r²SCAN gives the N<sub>O</sub>–C<sub>O</sub> pair in HfZrO<sub>4</sub> (hafnium zirconate) [Pc, monoclinic] (polar orthorhombic phase, Hf and Zr in alternate (001) planes, charge -1, at a 4-fold site of O and a 3-fold site of O, C1 symmetry, local vibrational mode: the only one, mainly a stretch of N-C) (remark: its lab check passed, but had no case like this) a harmonic vibrational frequency shift on substituting ¹³C for the defect's ¹²C of -17.3 cm-1 and a change in harmonic vibrational frequency on ¹⁵N labelling of the ¹⁴N atom of the defect of -9.8 cm-1.